r²SCAN predicts that polar Pca2₁ Hf<sub>0.75</sub>Zr<sub>0.25</sub>O<sub>2</sub> containing Ga on 12.5% of cation sites together with compensating O-site vacancies on 3.12% of O sites (0 GPa, Hf<sub>21</sub>Zr<sub>7</sub>Ga<sub>4</sub>O<sub>62</sub> quasirandom supercell, single configuration) (remark: not checked against measurements) has a lattice parameter a of 5.264 Å, a b-axis lattice parameter of 5.019 Å and a c-axis length of 5.066 Å. r²SCAN predicts that polar orthorhombic (Pca21) ZrO2 with Sc on 12.5% of the cation sites and W on 6.25% of the cation sites (stress-free, one quasi-random Zr26Sc4W2O64 cell) (remark: not checked against measurements) has a lattice parameter a of 5.286 Å, a b-axis lattice parameter of 5.053 Å and a c-axis length of 5.083 Å. GGA-PBEsol predicts that a (111) superlattice of perovskite SrZrO3 and BaZrO3 (1 and 1 cation planes in turn, stress-free, space group Pmn21, pseudocubic axes a ≤ b ≤ c) (remark: not checked against measurements) has a lattice parameter a of 4.123 Å, a unit cell parameter b of 4.142 Å, a cell length c of 4.142 Å, a volume per formula unit of 70.75 Å^3, a mean bridging-anion bond angle between neighbouring octahedra of 161.7 deg and a max(abs(α − 90°), abs(β − 90°), abs(γ − 90°)) of 0.1 deg. r²SCAN predicts that (Mg, Ta) co-doped layered hexagonal GaN with 16.7% Mg and 8.33% Ta on the cation sites, layers held flat (0 GPa, Ga<sub>36</sub>Mg<sub>8</sub>Ta<sub>4</sub>N<sub>48</sub> quasirandom supercell, single configuration) (remark: not checked against measurements) has a lattice parameter a of 3.388 Å and a c-axis length of 4.567 Å. GGA-PBEsol gives ZB AlN containing 4.17% strontium and 4.17% silicon (cation basis) (0 GPa, Al<sub>44</sub>Sr<sub>2</sub>Si<sub>2</sub>N<sub>48</sub> quasirandom supercell, single configuration) (remark: not checked against measurements) a lattice parameter a of 4.413 Å. LDA gives polar o-Hf<sub>0.5</sub>Zr<sub>0.5</sub>O<sub>2</sub> co-doped on the cation sublattice with Zn (3.12%) and W (3.12%) (0 GPa, Hf<sub>15</sub>Zr<sub>15</sub>ZnWO<sub>64</sub> quasirandom supercell, single configuration) (remark: not checked against measurements) a lattice parameter a of 5.192 Å, a b-axis lattice parameter of 4.988 Å and a c-axis length of 5.010 Å. LDA predicts that polar o-HfO<sub>2</sub> co-doped on the cation sublattice with La (3.12%) and V (3.12%) (0 GPa, Hf<sub>30</sub>LaVO<sub>64</sub> quasirandom supercell, single configuration) (remark: not checked against measurements) has a lattice parameter a of 5.202 Å, a b-axis lattice parameter of 4.990 Å and a c-axis length of 5.014 Å. GGA-PBEsol predicts that Sr<sub>5</sub>Ti<sub>4</sub>O<sub>13</sub>:Al,Nb (RP structure, 1 Al_Ti and 1 Nb_Ti per 2 f.u.) (lowest-energy arrangement found, stress-free, in C2, axes from the undistorted RP structure with a ≤ b) (remark: not checked against measurements) has a lattice parameter a of 3.882 Å, a unit cell parameter b of 3.883 Å, a cell length c of 35.873 Å, a volume per formula unit of 270.37 Å^3 and a mean bridging-anion bond angle between neighbouring octahedra of 176.2 deg. r²SCAN gives wurtzite ZnO with Na on 25% of the cation sites and Al on 25% of the cation sites (stress-free, one quasi-random Zn24Na12Al12O48 cell) (remark: not checked against measurements) a lattice parameter a of 3.279 Å and a c-axis length of 5.176 Å. LDA gives polar o-HfO<sub>2</sub> co-doped on the cation sublattice with Mg (3.12%) and Ta (6.25%) (0 GPa, Hf<sub>29</sub>Ta<sub>2</sub>MgO<sub>64</sub> quasirandom supercell, single configuration) (remark: not checked against measurements) a lattice parameter a of 5.174 Å, a b-axis lattice parameter of 4.964 Å and a c-axis length of 4.989 Å. GGA-PBEsol predicts that (Zn, Si) co-doped layered hexagonal GaN with 16.7% Zn and 16.7% Si on the cation sites, layers held flat (0% biaxial strain relative to the wurtzite phase's (0001) plane, one Ga<sub>32</sub>Zn<sub>8</sub>Si<sub>8</sub>N<sub>48</sub> SQS cell) (remark: not checked against measurements) has a lattice parameter a of 3.153 Å and a c-axis length of 5.066 Å. LDA predicts that layered hexagonal (held flat) AlN with As on 4.17% of the anion sites (unstrained Al<sub>48</sub>N<sub>46</sub>As<sub>2</sub> supercell) (remark: not checked against measurements) has a lattice parameter a of 3.348 Å and a c-axis length of 4.088 Å. GGA-PBEsol predicts that polar o-Hf<sub>0.5</sub>Zr<sub>0.5</sub>O<sub>2</sub> co-doped on the cation sublattice with Y (3.12%) and P (3.12%) (0 GPa, Hf<sub>15</sub>Zr<sub>15</sub>YPO<sub>64</sub> quasirandom supercell, single configuration) (remark: not checked against measurements) has a lattice parameter a of 5.257 Å, a b-axis lattice parameter of 5.041 Å and a c-axis length of 5.076 Å. r2SCAN+rVV10 predicts that B1-phase Al<sub>0.67</sub>Sc<sub>0.33</sub>N with Ca occupying 8.33% and Ti occupying 8.33% of cation sites (0 GPa, Al<sub>24</sub>Sc<sub>16</sub>Ti<sub>4</sub>Ca<sub>4</sub>N<sub>48</sub> quasirandom supercell, single configuration) (remark: not checked against measurements) has a lattice parameter a of 4.307 Å. GGA-PBEsol predicts that (Li, Si) co-doped layered hexagonal GaN with 4.17% Li and 8.33% Si on the cation sites, layers held flat (0 GPa, Ga<sub>42</sub>Si<sub>4</sub>Li<sub>2</sub>N<sub>48</sub> quasirandom supercell, single configuration) (remark: not checked against measurements) has a lattice parameter a of 3.294 Å and a c-axis length of 4.652 Å. LDA gives B1-phase GaN with Mg occupying 25% and Ge occupying 25% of cation sites (0 GPa, Ga<sub>24</sub>Mg<sub>12</sub>Ge<sub>12</sub>N<sub>48</sub> quasirandom supercell, single configuration) (remark: not checked against measurements) a lattice parameter a of 4.197 Å.